Nb₂AlC(0001)/AlGaN₂(100) [wurtzite (11-20)] contact by r2SCAN+rVV10 with HSE06 band edges (remark: this method failed a lab check: a barrier's change between two metals on one substrate) → n-type barrier height 1.58 eV, p-type barrier height 2.81 eV
SrGa₄(103)/AlInN₂(110) [wurtzite (10-10)] contact by r2SCAN+rVV10 with HSE06 band edges (remark: this method failed a lab check: a barrier's change between two metals on one substrate) → n-type barrier height 0.27 eV, p-type barrier height 2.24 eV
Pt₅Se₄(001)/KMgH₃(110) contact by r2SCAN+rVV10 with HSE06 band edges (remark: this method failed a lab check: a barrier's change between two metals on one substrate) → n-type barrier height 1.15 eV, p-type barrier height 2.46 eV
LiPb(101̄1)/CaO₂(001) contact by r2SCAN+rVV10 with HSE06 band edges (remark: this method failed a lab check: a barrier's change between two metals on one substrate) → n-type barrier height 1.16 eV, p-type barrier height 3.95 eV
Pt/GaN junction, Pt(001) on GaN(0001), with C_N at the interface, 1.42 x 10^14 cm^-2 by hybrid DFT (HSE06) (remark: the cell has a built-in field; an idealized interface; the same calculation in r2SCAN failed its lab check on Si and Ge) → n-type Schottky barrier Φ_Bn 2.01 eV, hole barrier height 1.19 eV
TaS₂(0001)/Y₃Al₅O₁₂(100) contact by r2SCAN+rVV10 with HSE06 band edges (remark: this method failed a lab check: a barrier's change between two metals on one substrate) → n-type barrier height 3.47 eV, p-type barrier height 2.77 eV
Tb₂O₃ gate dielectric on GaN by r2SCAN with hybrid band edges (remark: a learned potential made the glass; this method failed a lab check: barrier for electrons; 4f levels left out) → electron injection barrier 0.916 eV
Si(111) covered by Nb₃Sn by r2SCAN with HSE06 band edges (remark: this method failed its lab check) → n-type barrier height 0.36 eV, p-type barrier height 0.76 eV
Si(110) covered by ZrSi₂, with Sn segregated at the interface by r2SCAN with HSE06 band edges (remark: this method failed its lab check) → n-type barrier height 0.46 eV, p-type barrier height 0.66 eV
Pd(111) in contact with rock salt-structured NaF(001) by r2SCAN+rVV10 with HSE06 band edges → n-type barrier height 4.58 eV
P63/mmc NiAs(10-10) on Fm-3m BaS(100) by r2SCAN+rVV10 with HSE06 band edges (remark: this method failed a lab check: a barrier's change between two metals on one substrate) → n-type barrier height 1.59 eV, p-type barrier height 1.48 eV
YPt3 on Ge(111) by r2SCAN with HSE06 band edges (remark: this method failed its lab check) → n-type barrier height 0.68 eV, p-type barrier height -0.02 eV